Computed values

| formula | symmetry | theory | average La Bader charge [e] | average Pd Bader charge [e] | average Pt Bader charge [e] |
|---|---|---|---|---|---|
| La4PdPt2 | C2/m | r²SCAN | 1.23 | -1.31 | -1.80 |